silica (SiO2) in No. 141 was studied in r2SCAN+D3(BJ) (remark: doubtful: it includes the strain energy of another functional's geometry), where its relative energy vs. the P6222 polymorph equals 167.8 meV atom⁻¹.